Computed values

Calculations on Fe_i in c-silicon (charge +1, spin 3/2, about C3v symmetry, nucleus: Si with 4 Si at 2.35 to 2.42 Å and 1 Fe at 2.43 Å, 2.43 Å from the atom with the most spin, mean of 3 alike) with r²SCAN on HSE06 geometries yield a spin density integrated over the atom's Voronoi cell of 0.054 electrons.